Simulation summary

a single Pd adatom at an A step (with a square microfacet) of Pt(111) by RPBE (remark: the same calculation in r2SCAN+rVV10 missed its lab check on metal adatoms) => E_ads at the step foot (vs. free atom, negative = bound) -3.177 eV
isolated Co adatom on Ir(111) at an A step (square microfacet) by DFT (PBEsol) (remark: the same calculation in r2SCAN+rVV10 missed its lab check on metal adatoms) => E_ads at the step foot (vs. free atom, negative = bound) -5.882 eV
Mn adatom at a close-packed Ni(100) step by r2SCAN+rVV10 (remark: this method missed its lab check on metal adatoms) => E_ads at the step foot (vs. free atom, negative = bound) -4.210 eV
lone Sb adatom on stepped Al(111) at the B step (triangular microfacet) by DFT (PBEsol) (remark: not checked against measurements) => E_ads at the step foot (vs. free atom, negative = bound) -3.842 eV
lone Pt adatom on stepped Ru(0001) at the B step (triangular microfacet) by RPBE (remark: the same calculation in r2SCAN+rVV10 missed its lab check on metal adatoms) => E_ads at the step foot (vs. free atom, negative = bound) -5.230 eV
lone Ni adatom on stepped Ag(111) at the B step (triangular microfacet) by r2SCAN+rVV10 (remark: this method missed its lab check on metal adatoms) => E_ads at the step foot (vs. free atom, negative = bound) -3.314 eV